Computed values

When Ti3Pd2PtIn3 (space group P-62m) is calculated with BEEF-vdW (remark: doubtful: the cell and its end members may not have kept one structure), the enthalpy of mixing ΔH_mix from the P-62m end members TiPdIn and TiPtIn is 24.17 meV per atom.